Calculated properties

HSE06 run on triclinic Al₈V₇O₂₇BF (P1, triclinic) finished: density = 3.45 g/cm3, E_compound − E_competing phases = 85 meV per atom
r²SCAN run on tetragonal Co₂AcSi₂ (P4/nmm, tetragonal) finished: density = 7.80 g/cm3, E_compound − E_competing phases = 143 meV per atom, cohesive energy per atom = 4.90 eV per atom, N(EF) = 0.79 per eV per atom
r²SCAN run on monoclinic Na₆O₈Se (P2₁/m, monoclinic), without spin polarization finished: density = 2.69 g/cm3, cohesive energy per atom = 3.39 eV per atom
r2SCAN+rVV10 run on hexagonal Al₂Co₂Te₅ (P6₃/mmc, hexagonal) finished: density = 5.74 g/cm3, E_compound − E_competing phases = 98 meV per atom, cohesive energy per atom = 3.60 eV per atom, N(EF) = 0.41 per eV per atom
r²SCAN run on monoclinic Sr₃Tl₄O₅ (C2/m, monoclinic) finished: density = 7.69 g/cm3, E_compound − E_competing phases = 28 meV per atom, cohesive energy per atom = 4.15 eV per atom
r2SCAN+U+rVV10 run on monoclinic NiHN₃O₉ (Pc, monoclinic) finished: density = 2.61 g/cm3, E_compound − E_competing phases = 16 meV per atom
r²SCAN run on trigonal Hf₆BaN₈ (P3̄1m, trigonal) finished: density = 8.66 g/cm3, E_compound − E_competing phases = 118 meV per atom, cohesive energy per atom = 6.93 eV per atom
r²SCAN run on monoclinic Ir₂Rh₂Si₃As (P2₁/c, monoclinic) finished: density = 10.68 g/cm3, E_compound − E_competing phases = 62 meV per atom, cohesive energy per atom = 5.94 eV per atom, N(EF) = 0.30 per eV per atom
r²SCAN run on triclinic Ga₂Zn₃MgSr₄Li₂N₈ (P1, triclinic) finished: density = 5.20 g/cm3, E_compound − E_competing phases = 29 meV per atom, cohesive energy per atom = 3.67 eV per atom
r²SCAN run on Nb4AlC2 (Cmcm) finished: density = 7.14 g/cm3, E_compound − E_competing phases = 46 meV per atom, cohesive energy per atom = 6.91 eV per atom, N(EF) = 0.41 per eV per atom
r2SCAN+U run on CsCuMo2O8 (P-3) finished: density = 4.12 g/cm3, E_compound − E_competing phases = 43 meV per atom
r²SCAN run on rhombohedral Ni₂₃Y₆ (R3m, rhombohedral) finished: density = 7.75 g/cm3, E_compound − E_competing phases = 38 meV per atom, cohesive energy per atom = 4.83 eV per atom, N(EF) = 0.73 per eV per atom
r²SCAN run on tetragonal AlNdSrGeO₆ (I4̄, tetragonal) finished: density = 6.57 g/cm3
r2SCAN+rVV10 run on monoclinic Zn₇Cd₃Cl₁₆ (Pm, monoclinic) finished: density = 3.60 g/cm3, cohesive energy per atom = 2.70 eV per atom
r²SCAN run on K8Ba7Nb8PoS32 (P1) finished: density = 3.22 g/cm3, E_compound − E_competing phases = 21 meV per atom, cohesive energy per atom = 4.60 eV per atom
r²SCAN run on monoclinic HfY₂S₅ (C2/m, monoclinic) finished: density = 4.15 g/cm3, E_compound − E_competing phases = 43 meV per atom, cohesive energy per atom = 5.81 eV per atom
r²SCAN run on chalcopyrite AlGaP₂ finished: density = 3.23 g/cm3, E_compound − E_competing phases = 4 meV per atom, cohesive energy per atom = 3.93 eV per atom
r²SCAN run on tetragonal Al₄₈MgThSi₁₀ (P4/m, tetragonal) finished: density = 3.15 g/cm3, cohesive energy per atom = 3.66 eV per atom, N(EF) = 0.391 per eV per atom
r²SCAN run on ReOs3Ir3 (P63/m) finished: density = 22.37 g/cm3, E_compound − E_competing phases = 9 meV per atom, cohesive energy per atom = 7.71 eV per atom, N(EF) = 0.70 per eV per atom
r²SCAN run on tetragonal AlZn₂Zr (P4/mmm, tetragonal) finished: density = 6.26 g/cm3, E_compound − E_competing phases = -1 meV per atom, cohesive energy per atom = 3.49 eV per atom, N(EF) = 0.30 per eV per atom
r²SCAN run on tetragonal OsSc₂BaGe (P4/nmm, tetragonal) finished: density = 6.71 g/cm3, cohesive energy per atom = 5.10 eV per atom, N(EF) = 0.057 per eV per atom
r²SCAN run on fcc Pt finished: density = 21.18 g/cm3, E_compound − E_competing phases = 2 meV per atom, cohesive energy per atom = 5.68 eV per atom; vs experimental value: density = 21.45 g/cm³ (native platinum), cohesive energy = 5.84 eV per atom (0 K)
r²SCAN run on monoclinic Rh₃SrO₆ (C2/m, monoclinic) finished: density = 5.89 g/cm3, E_compound − E_competing phases = 37 meV per atom, cohesive energy per atom = 4.90 eV per atom, N(EF) = 0.20 per eV per atom
r²SCAN run on orthorhombic Sn₂GeMo₃O₁₂ (Pnma, orthorhombic) finished: density = 4.18 g/cm3, E_compound − E_competing phases = 130 meV per atom, cohesive energy per atom = 5.26 eV per atom